DFT results

DFT (PBE) run on HfTa4B4C (#71) finished: volume = 12 Å³/atom
DD-r2SCANH with spin-orbit coupling run on Sr3CeS7 (#44) finished: excess of the least direct gap over the band gap by DD-r2SCANH = 0.08 eV